Computed values

compound & case & method & remark & result \\
\hline
zero-bias MIM junction of FE Hf0.5Zr0.5O2(001) (Pca2_1) with W(110) on both sides & 8 cation planes thick, ordered alloy, bcc W strained to fit the film, abrupt single-domain model, polarization counted from cubic fluorite, with 1 O added for each outermost cation at its top interface, polarized toward the top interface & TASK on r2SCAN+rVV10 geometries & the same calculation in HSE06 missed its lab check & n-type Schottky barrier with polarisation pointing away from the interface 1.80 eV; electron injection barrier at the electrode to which the polarization points 1.75 eV; hole Schottky barrier height with polarization pointing away from the interface 3.53 eV; hole Schottky barrier height with polarization pointing toward the interface 3.58 eV \\
metal-ferroelectric-metal stack of (001)-oriented P4mm BaTiO3 and Ir(001) electrodes at zero bias & 16 cation planes thick, ending in TiO2 below and BaO above, fcc Ir strained to fit the film, abrupt single-domain model, polarized toward the top interface & PBEsol with a finer k-mesh on r2SCAN+rVV10 geometries & the same calculation in HSE06 missed its lab check & n-type Schottky barrier with polarisation pointing away from the interface 0.31 eV; electron injection barrier at the electrode to which the polarization points 0.82 eV; hole Schottky barrier height with polarization pointing away from the interface 1.53 eV; hole Schottky barrier height with polarization pointing toward the interface 1.01 eV \\
wurtzite AlN(0001) film sandwiched between Ti-terminated TiN(111) electrodes under short-circuit conditions & single-domain slab with 6 cation planes, TiN in the NaCl structure strained to fit it, atomically abrupt interfaces & HSE06 band edges on the r2SCAN+rVV10 line-up & this method missed its lab check; the film is so thin that its interfaces distort its middle; sensitive to spin & n-type Schottky barrier with polarisation pointing away from the interface 2.23 eV; electron injection barrier at the electrode to which the polarization points 2.54 eV; hole Schottky barrier height with polarization pointing away from the interface 3.45 eV; hole Schottky barrier height with polarization pointing toward the interface 3.14 eV \\
zero-bias MIM junction of FE HfO2(001) (Pca2_1) with Rh(111) on both sides & tFE = 8 cation layers, Rh (fcc) strained to the FE, abrupt interfaces, single domain, P referenced to Fm-3m fluorite & PBEsol with a finer k-mesh on r2SCAN+rVV10 geometries & the same calculation in HSE06 missed its lab check; the electrode is strained by up to 5.8% & n-type Schottky barrier with polarisation pointing away from the interface 2.24 eV; electron injection barrier at the electrode to which the polarization points 2.62 eV; hole Schottky barrier height with polarization pointing away from the interface 2.19 eV; hole Schottky barrier height with polarization pointing toward the interface 1.81 eV \\
SrRuO3(001)/wz-AlN(0001)/SrRuO3(001) heterostructure in short circuit with RuO2 electrode termination at both interfaces & 8 cation planes thick, cubic perovskite SrRuO3 strained to fit the film, single domain & RPBE on r2SCAN+rVV10 geometries & the same calculation in HSE06 missed its lab check; an electrode reconstructed; an interface reacted; sensitive to spin & n-type Schottky barrier with polarisation pointing away from the interface 2.75 eV; electron injection barrier at the electrode to which the polarization points 1.96 eV; hole Schottky barrier height with polarization pointing away from the interface 1.56 eV; hole Schottky barrier height with polarization pointing toward the interface 2.35 eV \\
a shorted capacitor of polar (Pca21) ZrO2 (001) between V-ended VN(111) electrodes & 8 cation planes thick, rock-salt VN strained to fit the film, abrupt single-domain model, polarization counted from cubic fluorite & RPBE on r2SCAN+rVV10 geometries & the same calculation in HSE06 missed its lab check; the electrode is strained by up to 5.0% & n-type Schottky barrier with polarisation pointing away from the interface 1.03 eV; electron injection barrier at the electrode to which the polarization points 1.24 eV; hole Schottky barrier height with polarization pointing away from the interface 2.93 eV; hole Schottky barrier height with polarization pointing toward the interface 2.71 eV \\
a shorted capacitor of wurtzite Al0.67Sc0.33N (0001) between Zr(0001) electrodes & 8 cation planes thick, ordered alloy with zigzag chains of the rarer cation, hcp Zr strained to fit the film, single domain & PBEsol on r2SCAN+rVV10 geometries & the same calculation in HSE06 missed its lab check; an interface reacted; a band edge may be pinned at the Fermi level & n-type Schottky barrier with polarisation pointing away from the interface 0.16 eV; electron injection barrier at the electrode to which the polarization points 0.22 eV; hole Schottky barrier height with polarization pointing away from the interface 2.58 eV; hole Schottky barrier height with polarization pointing toward the interface 2.53 eV \\
wurtzite-phase AlN(0001) layer between two aluminum (001) contacts held at the same potential & 8-cation-layer film, fcc Al electrodes strained to the film's lattice, monodomain, sharp interfaces & PBEsol with a finer k-mesh on r2SCAN+rVV10 geometries & the same calculation in HSE06 missed its lab check; an electrode reconstructed & n-type Schottky barrier with polarisation pointing away from the interface 1.86 eV; electron injection barrier at the electrode to which the polarization points 1.88 eV; hole Schottky barrier height with polarization pointing away from the interface 2.37 eV; hole Schottky barrier height with polarization pointing toward the interface 2.34 eV \\
shorted FeCAP made of (001)-oriented Pca21 Hf0.5Zr0.5O2 and (111)-oriented, tantalum-terminated TaN electrodes & 6-cation-layer ordered-alloy film, NaCl-type TaN coherently strained to it, single domain, atomically abrupt interfaces, cubic fluorite as the polarization reference & HSE06 band edges on the r2SCAN+rVV10 line-up & this method missed its lab check; the film is so thin that its interfaces distort its middle; an electrode reconstructed & n-type Schottky barrier with polarisation pointing away from the interface 1.49 eV; electron injection barrier at the electrode to which the polarization points 2.08 eV; hole Schottky barrier height with polarization pointing away from the interface 4.34 eV; hole Schottky barrier height with polarization pointing toward the interface 3.75 eV \\
a shorted capacitor of polar (Pca21) Hf0.5Zr0.5O2 (001) between Si-ended CoSi2(001) electrodes & 16 cation planes thick, ordered alloy, fluorite-type CoSi2 strained to fit the film, abrupt single-domain model, polarization counted from cubic fluorite & PBEsol on r2SCAN+rVV10 geometries & the same calculation in HSE06 missed its lab check; the electrode is strained by up to 5.1% & n-type Schottky barrier with polarisation pointing away from the interface 1.29 eV; electron injection barrier at the electrode to which the polarization points 1.27 eV; hole Schottky barrier height with polarization pointing away from the interface 2.73 eV; hole Schottky barrier height with polarization pointing toward the interface 2.74 eV \\
wurtzite-phase Al0.67Sc0.33N(0001) layer between two aluminum (111) contacts held at the same potential & 8 cation planes thick, ordered alloy with zigzag chains of the rarer cation, fcc Al strained to fit the film, abrupt single-domain model, with 2/3 N added for each outermost cation at its top interface, polarized toward the top interface & HSE06 band edges on the r2SCAN+rVV10 line-up & this method missed its lab check; an electrode reconstructed & n-type Schottky barrier with polarisation pointing away from the interface 1.28 eV; electron injection barrier at the electrode to which the polarization points 1.32 eV; hole Schottky barrier height with polarization pointing away from the interface 2.99 eV; hole Schottky barrier height with polarization pointing toward the interface 2.95 eV \\
metal–ferroelectric–metal stack (P4mm KNbO3 (001) film, RhAl (001) electrodes with Rh termination, short-circuited) & ferroelectric thickness 17 cation layers, NbO2 terminal planes, CsCl-structure RhAl contacts strained to match the film, ideally abrupt interfaces, one domain & LDA on r2SCAN+rVV10 geometries & the same calculation in HSE06 missed its lab check; the electrode is strained by up to 5.6%; sensitive to the k-mesh; carriers spilled into the film in r2SCAN+rVV10, so barriers and fields reflect a pinned band edge, not the interface & n-type Schottky barrier with polarisation pointing away from the interface -0.14 eV; electron injection barrier at the electrode to which the polarization points -0.47 eV; hole Schottky barrier height with polarization pointing away from the interface 1.66 eV; hole Schottky barrier height with polarization pointing toward the interface 1.99 eV \\
(001) slab of HfO2 in the polar orthorhombic Pca2_1 phase between the VO2 faces of shorted SrVO3(001) electrodes & 8 cation planes thick, cubic perovskite SrVO3 strained to fit the film, abrupt single-domain model, polarization counted from cubic fluorite & PBEsol with a finer k-mesh on r2SCAN+rVV10 geometries & the same calculation in HSE06 missed its lab check; the electrode is strained by up to 7.2%; an electrode reconstructed; sensitive to spin & n-type Schottky barrier with polarisation pointing away from the interface 2.21 eV; electron injection barrier at the electrode to which the polarization points 2.78 eV; hole Schottky barrier height with polarization pointing away from the interface 2.21 eV; hole Schottky barrier height with polarization pointing toward the interface 1.64 eV \\
zero-bias MIM junction of FE Hf0.5Zr0.5O2(001) (Pca2_1) with Pt(110) on both sides & 8 cation planes in the ordered alloy film, lattice mismatch taken up by straining the fcc platinum, sharp-interface monodomain model, polarization relative to the cubic fluorite parent & HSE06 band edges on the r2SCAN+rVV10 line-up & this method missed its lab check; the electrode is strained by up to 5.7%; an electrode reconstructed & n-type Schottky barrier with polarisation pointing away from the interface 3.03 eV; electron injection barrier at the electrode to which the polarization points 3.51 eV; hole Schottky barrier height with polarization pointing away from the interface 2.74 eV; hole Schottky barrier height with polarization pointing toward the interface 2.26 eV \\
a shorted capacitor of tetragonal (P42/nmc) HfO2 (100) between W(110) electrodes & 8 cation planes thick, clamped to the polar phase's lattice, pseudocubic indices, fourfold axis in the plane along the polar phase's long axis, bcc W strained to fit the film, abrupt single-domain model & HSE06 band edges on the r2SCAN+rVV10 line-up & this method missed its lab check & interfacial EC − EF (top and bottom average) 1.79 eV; valence band offset to the electrode Fermi level, averaged over both interfaces 4.42 eV \\
a shorted capacitor of polar (Pca21) Hf0.5Zr0.5O2 (001) between Ti-ended TiN(111) electrodes & 8 cation planes thick, ordered alloy, rock-salt TiN strained to fit the film, abrupt single-domain model, polarization counted from cubic fluorite, with 1 O added for each outermost cation at its top interface, polarized away from the top interface & RPBE on r2SCAN+rVV10 geometries & the same calculation in HSE06 missed its lab check; the film became distorted at an interface & n-type Schottky barrier with polarisation pointing away from the interface 1.31 eV; electron injection barrier at the electrode to which the polarization points 0.39 eV; hole Schottky barrier height with polarization pointing away from the interface 2.79 eV; hole Schottky barrier height with polarization pointing toward the interface 3.71 eV \\
zero-bias MIM junction of FE HfO2(001) (Pca2_1) with Nb(110) on both sides & monodomain film of 8 cation layers, body-centered cubic niobium strained to match it, abrupt interfaces, cubic fluorite as the nonpolar reference & HSE06 band edges on the r2SCAN+rVV10 line-up & this method missed its lab check & n-type Schottky barrier with polarisation pointing away from the interface 1.97 eV; electron injection barrier at the electrode to which the polarization points 2.21 eV; hole Schottky barrier height with polarization pointing away from the interface 4.20 eV; hole Schottky barrier height with polarization pointing toward the interface 3.96 eV \\
tetragonal BaTiO3(001) film (space group P4mm) between two short-circuited SrO-terminated SrRuO3(001) electrodes & 13-cation-layer film, TiO2 termination, SrRuO3 (cubic perovskite) strained to the film lattice, abrupt monodomain model & spin-polarized r2SCAN+rVV10 on geometries relaxed without spin & the same calculation in HSE06 missed its lab check & n-type Schottky barrier with polarisation pointing away from the interface 0.96 eV; electron injection barrier at the electrode to which the polarization points 0.40 eV; hole Schottky barrier height with polarization pointing away from the interface 1.24 eV; hole Schottky barrier height with polarization pointing toward the interface 1.79 eV \\
a shorted capacitor of tetragonal (P4mm) BaTiO3 (001) between Ir-ended IrAl(001) electrodes & 16 cation planes thick, ending in TiO2 below and BaO above, CsCl-type IrAl strained to fit the film, abrupt single-domain model, polarized toward the top interface & TASK on r2SCAN+rVV10 geometries & the same calculation in HSE06 missed its lab check; the electrode is strained by up to 6.2% & n-type Schottky barrier with polarisation pointing away from the interface 0.51 eV; electron injection barrier at the electrode to which the polarization points 0.86 eV; hole Schottky barrier height with polarization pointing away from the interface 2.12 eV; hole Schottky barrier height with polarization pointing toward the interface 1.76 eV \\
wurtzite-phase AlN(0001) layer between two chromium (110) contacts held at the same potential & 8-cation-layer monodomain film, abrupt interfaces, body-centered cubic chromium strained to match & HSE06 band edges on the r2SCAN+rVV10 line-up & this method missed its lab check & n-type Schottky barrier with polarisation pointing away from the interface 2.24 eV; electron injection barrier at the electrode to which the polarization points 3.07 eV; hole Schottky barrier height with polarization pointing away from the interface 3.45 eV; hole Schottky barrier height with polarization pointing toward the interface 2.63 eV \\
metal-ferroelectric-metal stack of (001)-oriented P4mm BaTiO3 and Pt(001) electrodes at zero bias & 21 cation planes thick, ending in BaO, fcc Pt strained to fit the film, abrupt single-domain model & PBEsol on r2SCAN+rVV10 geometries & the same calculation in HSE06 missed its lab check & n-type Schottky barrier with polarisation pointing away from the interface 0.48 eV; electron injection barrier at the electrode to which the polarization points 0.88 eV; hole Schottky barrier height with polarization pointing away from the interface 1.35 eV; hole Schottky barrier height with polarization pointing toward the interface 0.95 eV \\
a shorted capacitor of tetragonal (P4mm) KNbO3 (001) between Ru-ended RuAl(001) electrodes & 17 cation planes thick, ending in KO, CsCl-type RuAl strained to fit the film, abrupt single-domain model & TASK on r2SCAN+rVV10 geometries & the same calculation in HSE06 missed its lab check; the electrode is strained by up to 5.8%; sensitive to the k-mesh; carriers spilled into the film in r2SCAN+rVV10, so barriers and fields reflect a pinned band edge, not the interface & n-type Schottky barrier with polarisation pointing away from the interface 0.18 eV; electron injection barrier at the electrode to which the polarization points -0.34 eV; hole Schottky barrier height with polarization pointing away from the interface 2.26 eV; hole Schottky barrier height with polarization pointing toward the interface 2.78 eV \\
zero-bias MIM junction of FE Hf0.5Zr0.5O2(111) (Pca2_1) with Ru(0001) on both sides & 6 cation planes thick, ordered alloy, hcp Ru strained to fit the film, abrupt single-domain model, polarization counted from cubic fluorite, with 1/2 O removed for each outermost cation at its top interface, polarized toward the top interface & LDA on r2SCAN+rVV10 geometries & the same calculation in HSE06 missed its lab check & n-type Schottky barrier with polarisation pointing away from the interface 1.44 eV; electron injection barrier at the electrode to which the polarization points 1.29 eV; hole Schottky barrier height with polarization pointing away from the interface 2.53 eV; hole Schottky barrier height with polarization pointing toward the interface 2.68 eV \\
shorted FeCAP made of (001)-oriented Pca21 Hf0.5Zr0.5O2 and (0001)-oriented, nitrogen-terminated MoN electrodes & 8 cation planes in the ordered alloy film, lattice mismatch taken up by straining the NiAs-type MoN, sharp-interface monodomain model, polarization relative to the cubic fluorite parent & self-consistent HSE06 on r2SCAN+rVV10 geometries & the same calculation in HSE06 missed its lab check; the electrode is strained by up to 8.1%; an electrode reconstructed; a hybrid is unreliable in the metal & n-type Schottky barrier with polarisation pointing away from the interface 3.10 eV; electron injection barrier at the electrode to which the polarization points 3.51 eV; hole Schottky barrier height with polarization pointing away from the interface 2.69 eV; hole Schottky barrier height with polarization pointing toward the interface 2.28 eV \\
zero-bias MIM junction of FE Hf0.5Zr0.5O2(001) (Pca2_1) with Mo(110) on both sides & 8 cation planes thick, ordered alloy, bcc Mo strained to fit the film, abrupt single-domain model, polarization counted from cubic fluorite, with 1/2 O removed and 1/2 F added for each outermost cation at its top interface, polarized toward the top interface & r2SCAN+rVV10 & the same calculation in HSE06 missed its lab check & n-type Schottky barrier with polarisation pointing away from the interface 1.66 eV; electron injection barrier at the electrode to which the polarization points 1.52 eV; hole Schottky barrier height with polarization pointing away from the interface 2.95 eV; hole Schottky barrier height with polarization pointing toward the interface 3.08 eV \\
wurtzite ZnO(0001) film sandwiched between Si-terminated CoSi2(111) electrodes under short-circuit conditions & film thickness 8 cation planes, fluorite CoSi2 electrodes strained to the film, sharp interfaces, single domain & r2SCAN+rVV10 & the same calculation in HSE06 missed its lab check; an electrode reconstructed; carriers spilled into the film in r2SCAN+rVV10, so barriers and fields reflect a pinned band edge, not the interface & n-type Schottky barrier with polarisation pointing away from the interface -1.10 eV; electron injection barrier at the electrode to which the polarization points -0.19 eV; hole Schottky barrier height with polarization pointing away from the interface 2.28 eV; hole Schottky barrier height with polarization pointing toward the interface 1.37 eV \\
wurtzite GaN(0001) film sandwiched between N-terminated HfN(111) electrodes under short-circuit conditions & single-domain slab with 8 cation planes, HfN in the NaCl structure strained to fit it, atomically abrupt interfaces & r2SCAN+rVV10 & the same calculation in HSE06 missed its lab check; an electrode reconstructed; sensitive to the k-mesh; a band edge is near the Fermi level in r2SCAN+rVV10, so carriers may spill into the film; in GaN, electron barriers came out too high and hole barriers too low & n-type Schottky barrier with polarisation pointing away from the interface 0.03 eV; electron injection barrier at the electrode to which the polarization points 0.41 eV; hole Schottky barrier height with polarization pointing away from the interface 2.28 eV; hole Schottky barrier height with polarization pointing toward the interface 1.90 eV \\
a shorted capacitor of wurtzite AlN (0001) between Co-ended CoAl(001) electrodes & 8 cation planes thick, CsCl-type CoAl strained to fit the film, abrupt single-domain model & PBEsol on r2SCAN+rVV10 geometries & the same calculation in HSE06 missed its lab check & n-type Schottky barrier with polarisation pointing away from the interface 2.63 eV; electron injection barrier at the electrode to which the polarization points 2.12 eV; hole Schottky barrier height with polarization pointing away from the interface 1.57 eV; hole Schottky barrier height with polarization pointing toward the interface 2.08 eV \\
ferroelectric orthorhombic (Pca2_1) HfO2(001) sandwiched between short-circuited Si-terminated CoSi2(001) electrodes & idealized single-domain stack with sharp interfaces, film of 8 cation planes, its in-plane lattice imposed on CoSi2 (CaF2 prototype), polarization taken as the change from cubic fluorite & PBEsol with a finer k-mesh on r2SCAN+rVV10 geometries & the same calculation in HSE06 missed its lab check; the electrode is strained by up to 5.6% & n-type Schottky barrier with polarisation pointing away from the interface 1.59 eV; electron injection barrier at the electrode to which the polarization points 1.52 eV; hole Schottky barrier height with polarization pointing away from the interface 2.77 eV; hole Schottky barrier height with polarization pointing toward the interface 2.84 eV \\
tetragonal PbZr0.5Ti0.5O3(001) film (space group P4mm) between two short-circuited RuO2-terminated SrRuO3(001) electrodes & 17 cation planes thick, ending in PbO, ordered alloy, cubic perovskite SrRuO3 strained to fit the film, abrupt single-domain model & r2SCAN+rVV10 & the same calculation in HSE06 missed its lab check; sensitive to spin & n-type Schottky barrier with polarisation pointing away from the interface 1.94 eV; electron injection barrier at the electrode to which the polarization points 0.77 eV; hole Schottky barrier height with polarization pointing away from the interface 0.88 eV; hole Schottky barrier height with polarization pointing toward the interface 2.05 eV \\
shorted FeCAP made of (111)-oriented Pca21 HfO2 and (0001)-oriented, nitrogen-terminated MoN electrodes & 6 cation layers thick, NiAs-type MoN strained to match the film, abrupt interfaces, single domain, polarization referenced to cubic fluorite & r2SCAN+rVV10 & the same calculation in HSE06 missed its lab check; the electrode is strained by up to 5.9%; an electrode reconstructed & n-type Schottky barrier with polarisation pointing away from the interface 3.43 eV; electron injection barrier at the electrode to which the polarization points 3.18 eV; hole Schottky barrier height with polarization pointing away from the interface 1.49 eV; hole Schottky barrier height with polarization pointing toward the interface 1.74 eV \\
wurtzite-phase Al0.67Sc0.33N(0001) layer between two rhodium (110) contacts held at the same potential & thickness 8 cation planes, cation-ordered alloy (zigzag chains of the less abundant cation), fcc-Rh strained in plane to the ferroelectric, atomically sharp interfaces, monodomain & PBEsol on r2SCAN+rVV10 geometries & the same calculation in HSE06 missed its lab check; the electrode is strained by up to 5.0% & n-type Schottky barrier with polarisation pointing away from the interface 1.59 eV; electron injection barrier at the electrode to which the polarization points 0.77 eV; hole Schottky barrier height with polarization pointing away from the interface 0.96 eV; hole Schottky barrier height with polarization pointing toward the interface 1.79 eV \\